Compound	Functional	Remark	k$_{ex}$,down per path (T = 25 °C) [s⁻¹]	k$_{ex}$,down per path (T = 100 °C) [s⁻¹]	k$_{ex}$,down per path (T = 250 °C) [s⁻¹]	k$_{ex}$,down per path (T = 400 °C) [s⁻¹]
single Au adatom at a type-A step edge (square microfacet) of Pd(111)	transition-state theory on r²SCAN+rVV10 with PBEsol's prefactor	this method missed its lab check on barriers; the slab's magnetism may be an artefact; the prefactor is assumed, and may be tenfold off	7200	330000	2.5e+07	2.8e+08